compound, symmetry, functional, calculated band-gap energy [eV]
tetragonal MgC2, P42/mnm, HSE06, 3.79